{"compound": "rhombohedral NaPtGa2", "space_group": "R-3m", "method": "r2SCAN+rVV10", "D_calc [g/cc]": 7.65, "ΔE vs. competing phases [meV atom⁻¹]": 35, "energy of cohesion [eV atom⁻¹]": 3.80, "electronic DOS g(E_F) [per eV per atom]": 0.28}
{"compound": "HfSn2O6", "space_group": "Pbcn", "method": "r2SCAN+rVV10", "D_calc [g/cc]": 7.92, "energy of cohesion [eV atom⁻¹]": 5.98}
{"compound": "rhombohedral Sb2TeSe2", "space_group": "R3m", "method": "r2SCAN+rVV10", "D_calc [g/cc]": 6.03, "ΔE vs. competing phases [meV atom⁻¹]": 10, "energy of cohesion [eV atom⁻¹]": 2.91}
{"compound": "triclinic Bi4O7", "space_group": "P-1", "method": "r²SCAN", "D_calc [g/cc]": 9.15, "ΔE vs. competing phases [meV atom⁻¹]": -13, "energy of cohesion [eV atom⁻¹]": 3.83}
{"compound": "orthorhombic BiCu2SbS4", "space_group": "Pmn2_1", "method": "r2SCAN+rVV10", "D_calc [g/cc]": 5.79, "energy of cohesion [eV atom⁻¹]": 3.59}
{"compound": "tetragonal CuBO2", "space_group": "I-42d", "method": "r2SCAN+U", "D_calc [g/cc]": 5.48, "ΔE vs. competing phases [meV atom⁻¹]": 155}
{"compound": "aragonite CaCO3", "space_group": "Pnma", "method": "r²SCAN", "D_calc [g/cc]": 2.97, "ΔE vs. competing phases [meV atom⁻¹]": -223, "energy of cohesion [eV atom⁻¹]": 6.08, "measured": "density 2.95 g/cm³ (aragonite); CaCO3 (R-3c): cohesive energy 2850 kJ/mol (standard enthalpy of atomisation)"}
{"compound": "tetragonal RhHfTe", "space_group": "P4/nmm", "method": "r²SCAN", "D_calc [g/cc]": 10.62, "ΔE vs. competing phases [meV atom⁻¹]": 248, "energy of cohesion [eV atom⁻¹]": 5.38, "electronic DOS g(E_F) [per eV per atom]": 0.34}